DFT results

[optB88-vdW//rev-vdW-DF2] reaction Rh(acac)(cod)* → Rh(CH3C(O)CHC(CH2)O)(cod)* + H* on Rh(211) precovered with 4.5 Si per nm², 1.78 nm² cell, acac: acetylacetonate, cod: 1,5-cyclooctadiene (remark: the same calculation in rev-vdW-DF2 missed its lab check on clean surfaces' barriers; the clean surface was searched harder than the layer; it binds differently on the clean surface): ΔΔE_TS (covered − clean, each vs. gas phase) = 0.50 eV
[RPBE ΔSCF on r²SCAN+rVV10 geometries] 0.25 ML O(hcp)/Ru(0001)-(2×2), surface O atom (bonded to 3 Ru, and to Ti of the adsorbate; 0.4 Å above the adsorbate-free surface's top heavy atom) beside intact adsorbed TiBr4, coverage 0.99 × 10¹⁴ cm⁻² (remark: its lab check passed, but had no case like this; partly dissociated, with a bond stretched by over 18%; at best metastable, as a reacted form is lower; a bond of the surface opens): BE(O 1s) relative to the Fermi edge with single-line experimental calibration = 530.45 eV
[DFT (r2SCAN)] amorphous In-Ga-Zn oxide (In:Ga:Zn = 2:3:1), O atom (bonded to 3 In; 2.73 Å from the defect) at interstitial H (charge -1; as H on metal; nearest metals Ga at 1.5 Å, Ga at 2.5 Å, Ga at 2.7 Å, In at 2.9 Å and In at 3.2 Å) (remark: not checked against measurements; a learned potential made the glass; usually not the lowest form at this charge; without the cell's charged background, about 0.2 eV higher per unit of positive charge; with the core hole its sign may differ): initial-state contribution to the O 1s binding energy shift from the average over O atoms in the defect-free film = -0.29 eV, defect-induced initial-state shift in the O 1s binding energy of the same atom = 0.04 eV
[PBEsol on rescaled r²SCAN geometries] ZrSi2 (Cmcm), freestanding 3.22-nm-thick (010)-oriented thin film, [001] transport at 300 K, 21 atomic layers, two Si-terminated surfaces with an as-cut outer Si–Zr interlayer distance of 2.14 Å (remark: not checked against measurements): width-normalized ballistic conductance at ΔEF = -0.2 eV = 17.5 G₀/nm, width-normalized ballistic conductance at ΔEF = -0.1 eV = 17.4 G₀/nm, width-normalized ballistic conductance at ΔEF = +0.1 eV = 16.5 G₀/nm, width-normalized ballistic conductance at ΔEF = +0.2 eV = 15.6 G₀/nm
[LAK on r²SCAN geometries] amorphous In-Ga mixed oxide with a molar In-to-Ga ratio of 2:1, O atom (bonded to 3 In at 2.08 to 2.23 Å), pristine structure from quench run 5 (remark: such values missed their lab check; a learned potential made the glass): oxygen-17 quadrupolar coupling C_Q = 1.89 MHz
[r²SCAN+rVV10] hydroxylated bixbyite-phase In2O3(111) with 3.4 × 10¹⁴ bridging OH per cm², band of the In-O stretch of OH bonded to Hf and In (mixed with the symmetric In-O stretch of OH bonded to three In; one mode per cell) at the reacting site after the step O-H* + HfCl4 → O-HfCl3* + HCl, 1.8 nm² surface cell (remark: not checked against measurements; the product may have lower forms; less sure, as it couples to atoms that were held): IR intensity per cell with the field normal to the surface = 2.9 km/mol
[LAK ΔSCF on r²SCAN geometries] amorphous HfO2 between TiN(001) electrodes, Hf atom (bonded to 5 O at 2.02 to 2.21 Å, 1 H at 2.14 Å and 1 N at 2.42 Å; bonded to the added H; 2.5 Å into the amorphous HfO2 from the electrode's outer plane) at interstitial H (1.6 Å into the amorphous HfO2 from the electrode's outer plane) in a stack (remark: atoms' shifts narrowly missed their lab check; one small model of the interface; the stack has a lower, rebuilt form; includes a wider rearrangement of the stack; atoms move off their sites; without the defect, a final state screened by an electron from the metal, up to 1 eV under the poorly screened one; a final state screened by an electron from the metal, up to 1 eV under the poorly screened one; the frozen core made Hf's shifts 21% too large in test molecules): defect-induced shift in the Hf 4f binding energy of the same atom = 0.86 eV
[r²SCAN+rVV10] layered hexagonal AlN alloyed with Mg and W (37.5% and 12.5% of the cation sublattice, respectively), flat layers imposed, fully relaxed Al24Mg18W6N48 supercell, one special quasi-random structure (remark: not checked against measurements; a structure wasn't relaxed in its final electronic state; a structure has almost no gap, so the k-mesh may be too coarse; sensitive to the k-mesh or electronic state): relative energy with respect to the wurtzite phase = 15.6 meV per formula unit